Simulation summary

Within SevenNet-l3i5 (machine-learned potential), tetragonal BaMn2Ge2 (space group I4/mmm) (remark: doubtful: it relaxed to a cell whose proportions differ from the given one's by over 8%) is found to have a volume of 21 Å³/atom. Within r²SCAN, trigonal ordered Al0.25Ga0.75P (space group P3m1) is found to have a formation energy of -0.6 eV/atom.